| crystal | space group | method | net non-4f spin moment including spin–orbit interaction [μB per formula unit] |
|---|---|---|---|
| Er12Re5C15 | P-62m | r²SCAN | 0.60 |
| Ho₅Bi₃ | Pnma | r²SCAN+rVV10 | 0.30 |
| Rb₂TmTe₃O₁₂ | R3̄m | r²SCAN | 1.00 |
| Dy₂Tl | Pmmn | r²SCAN | 0.88 |
| Sm₂Tl | Pmmn | r²SCAN | 0.95 |